{"formula": "monoclinic hafnium(IV) oxide", "sg": "P2_1/c", "case": "pair made of a N interstitial defect and a H interstitial defect, total magnetic moment 1 μB for q = +1 and 0 μB for q = 0, metastable configuration at q = +1", "xc": "DD-r2SCAN", "remark": "one charge is never the lowest (negative U); such values missed their lab check", "emission width at 0 K (electron capture at charge +1) [eV]": 0.53}